DFT results

| formula | space group | method | result |
|---|---|---|---|
| CdSiF6 | R-3 | HSE06 hybrid DFT | calculated bandgap energy 7.48 eV |
| Au2SiS3 | P-1 | r2SCAN+rVV10 | bulk elastic modulus 21 GPa |